DFT results

Task: estimate the r²SCAN+rVV10 result for a top Ni atom (originally bonded to 5 O) carrying 2 HCOO (the surface has 2 H on its O atoms) on clean NiO(100) (1.38 nm² surface cell).
Answer: Bader net atomic charge (NAC) of Ni 1.23 e, total Bader charge of the ligands -1.44 e, outward relaxation of the Ni atom 0.93 Å, minimum bond length of the Ni atom to the surface 1.88 Å and number of surface bonds retained by the Ni atom 2

Task: estimate the ωB97X-D3(BJ) result for the gas-phase silylation Hf(N(CH3)2)4 + SiH4 → Hf(N(CH3)2)3(SiH3) + HN(CH3)2.
Answer: activation entropy at 298 K and 1 bar relative to the separated reactants on the singlet surface -142.8 J/(mol K) and ΔE_ZPE (singlet TS minus separated reactants) 2.0 kJ mol⁻¹

Q: What does r²SCAN+rVV10 give for a substrate-free Hf₀.₅Zr₀.₅O₂ film 6 cation layers thick, cut parallel to the (100) plane of the antipolar Pbca crystal (10.0 × 5.2 × 5.1 Å cell setting, Hf/Zr ordered in alternate layers, substitutional NH on 2 O site(s) per 27 Å² of each surface) (remark: not checked against measurements)?
A: The σ_surf along the 5.06 Å cell vector (tension-positive convention) is -5.59 N/m, the surface stress σs perpendicular to the 5.06 Å cell vector (negative if compressive) is -1.15 N/m and the absolute value of the shear surface stress τxy with x parallel to the 5.06 Å lattice vector is 0.00 N/m.

Q: What does LAK on r²SCAN geometries give for an In atom (bonded to 5 O; 3.73 Å from the defect) at an O vacancy holding one H (charge +1; as H on metal; the missing O was bonded to 2 Ga and 1 Zn; nearest metals Ga at 1.8 Å, Ga at 2.1 Å, Zn at 2.7 Å, In at 3.6 Å and In at 3.9 Å) in low-density a-InGaZnO₄ model with ρ = 5.24 g·cm⁻³ (remark: such values missed their lab check, which had only other elements; a learned potential made the glass)?
A: The ¹¹⁵In nuclear quadrupole coupling constant (C_Q) is 193 MHz.